DFT results

We ran PBEsol on ordered SrS0.2Se0.8 in I4/mmm (1 GPa) and found that its lowest zone-center optical phonon frequency (negative if imaginary) is 42.33 cm⁻¹, its mean clamped-ion dielectric constant is 5.341, its polarization-averaged long-wavelength refractive index is 2.311 and its ne − no is -0.002.